Calculated properties

According to PBEsol+D3(BJ), Zn₆S₄SeTe in P3m1 (remark: doubtful: it includes the strain energy of another functional's geometry) has an E_form of -0.69 eV per atom.
At the PET-MAD-S 1.6+D3(BJ) (machine-learned potential) level, InAl2As3 in I-4m2 shows an E_form of -0.51 eV per atom.
At the revPBE level, BaSrCu4O4 in I-4m2 (remark: doubtful: it includes the strain energy of another functional's geometry) shows an E_form of -1.20 eV per atom.
According to RPBE+D3, PSe in P3̄m1 (remark: doubtful: it includes the strain energy of another functional's geometry) has an E_form of 0.09 eV per atom.
At the PET-OMAD-S (machine-learned potential) level, PbMgAs₂ in P3m1 shows an E_form of -0.06 eV per atom.
At the DFT-PBEsol level, NbTaP₂ in Cc shows an E_form of -1.07 eV per atom.
According to vdW-DF-C09, Ba3Al2Si2 in Immm has an E_form of -0.51 eV per atom.
According to DFT (LDA), NiPdSi2 in Pmc21 has an E_form of -0.61 eV per atom.
At the DFT (LDA) level, Al₃Ca₂As₃ in P4mm (remark: doubtful: it includes the strain energy of another functional's geometry) shows an E_form of -0.49 eV per atom.
According to DFT (LDA), C3Si5 in P3m1 (remark: doubtful: it includes the strain energy of another functional's geometry) has an E_form of 0.22 eV per atom.
At the DFT (LDA) level, GeSi₂C₂ in R3m shows an E_form of 0.11 eV per atom.
According to PBE+U, Co₂CdAs₂O₈ in Fddd has an E_form of -1.54 eV per atom.
According to DFT-PBE, MoHf₃N₂ in Amm2 (remark: doubtful: it includes the strain energy of another functional's geometry) has an E_form of -0.96 eV per atom.
At the DFT-PBEsol level, VNb₂Ta₂N₅ in Imm2 shows an E_form of -1.17 eV per atom.
At the DFT-PBEsol level, AlGaNAs in R3m shows an E_form of -0.26 eV per atom.
According to DFT-PBE, Rh₈Mn₅C₄ in Amm2 has an E_form of 0.26 eV per atom.
At the DFT (LDA) level, Al₂YScO₆ in R3 (remark: doubtful: it includes the strain energy of another functional's geometry) shows an E_form of -3.64 eV per atom.
At the PBE+D3(BJ) level, MoTaP₂Cl₂ in P6̄m2 shows an E_form of -0.44 eV per atom.
At the DFT-PBEsol level, Ga3N2P in P3m1 shows an E_form of -0.31 eV per atom.
According to MACE-MPA-0 (machine-learned potential), BiTiSr₂O₆ in P4/mmm has an E_form of -2.52 eV per atom.
According to DFT (r2SCAN), hexagonal InNi₂ has an E_form of -0.02 eV per atom.
At the MACE-MPA-0+D3(BJ) (machine-learned potential) level, HfSi3O8 in C2 shows an E_form of -3.07 eV per atom.
According to DFT-PBE, La2ZnVO6 in P4/mmm (remark: doubtful: it includes the strain energy of another functional's geometry) has an E_form of -2.64 eV per atom.
According to DFT-PBEsol, In₄PAs₃ in Cm has an E_form of -0.19 eV per atom.